a free-standing (001) film of 6 cation layers cut from polar orthorhombic (Pca21) HfO2, polar axis c, 1×2 cell, with 2 × (OH⁻ added on the positive face and H⁺ added on the negative face), doped with 1 Mg for Hf and 1 O vacancy per 52 Å² cell, dopants in the middle layers / LDA on r2SCAN+rVV10 geometries (remark: not checked against measurements; the doped film is only metastable; includes a lasting rearrangement of the host; includes a rearrangement of a face) / magnesium dissolution energy (rock-salt MgO in, monoclinic HfO2 out): 0.577 eV per Mg
a free-standing (0001) film of 7 cation layers cut from wurtzite (P63mc) ZnO, 2×2 cell, with 2 × (OH⁻ added on the positive face and H⁺ added on the negative face), doped with 1 Mg for Zn per 36 Å² cell, dopants in the outermost cation layer at the polarization's negative face / r2SCAN+rVV10 (remark: not checked against measurements) / solution energy (taking up rock-salt MgO and giving off wurtzite ZnO): 0.240 eV per Mg
a free-standing (001) film of 6 cation layers cut from polar orthorhombic (Pca21) ZrO2, polar axis c, 1×2 cell, with 2 × (OH⁻ added on the positive face and H⁺ added on the negative face), doped with 1 Mg for Zr and 1 O vacancy per 53 Å² cell, dopants in the outermost cation layer at the polarization's negative face / LDA on r2SCAN+rVV10 geometries (remark: not checked against measurements) / magnesium dissolution energy (rock-salt MgO in, monoclinic ZrO2 out): -0.126 eV per Mg